Crystal, Symmetry, Theory, Result
CaDy3Mn4Si4, P4mm, "r²SCAN+DMFT at 600 K with a fixed double counting, paramagnetic, with an assumed rate for phonons", DMFT resistivity at 600 K 252 uOhm cm; DFT+DMFT thermopower S(600 K) -5.5 μV K⁻¹
orthorhombic Mn3Rh13, "Amm2, orthorhombic", "r²SCAN+DMFT at 600 K with a fixed double counting, paramagnetic, with an assumed rate for phonons", DMFT resistivity at 600 K 32.2 uOhm cm; paramagnetic DMFT Seebeck coefficient at 600 K 1 μV K⁻¹